Simulation summary

* fluorine at a Σ19 [1-10](116) symmetrical tilt grain boundary in body-centered cubic molybdenum, solute coverage of 1.63 nm⁻²: DFT-PBEsol (remark: the same calculation in r2SCAN missed its lab check) segregation energy at the most stable site, relative to the most stable site in bulk Mo (negative = bound) -3.07 eV